amorphous InGaZnO4 (cooled at 270 K/ps), In atom (bonded to 5 O; 3.58 Å from the defect) at an O vacancy holding two H (charge 0; as two H on metals; the missing O was bonded to 2 Ga and 1 Zn; nearest metals Zn at 1.8 Å, Ga at 2.0 Å, Ga at 2.2 Å, In at 3.6 Å and Zn at 3.7 Å) / DFT (r2SCAN) (remark: not checked against measurements; a learned potential made the glass; includes a lasting rearrangement of the glass; with the core hole its sign may differ) / initial-state In 1s core-level shift (CLS) from the mean In binding energy in the defect-free film 0.15 eV / initial-state In 1s core-level binding energy shift relative to the same atom in the defect-free structure 0.05 eV